Sc2PtAl4Si2 (I4/mmm) by SevenNet-0 (machine-learned potential) → heat of formation -0.72 eV per atom
B2 MnRh, spins parallel by EV93 → density of states within about 0.4 eV of the Fermi energy 0.747 states/eV per atom, electron spin polarization in an energy window around EF 75.49 %, maximum local spin moment 3.490 μ_B; vs measured: MnRh (tetragonal CuAu (L1_0) type, P4/mmm): ordered moment 2.3 μB (for Mn, 77 K, neutron diffraction)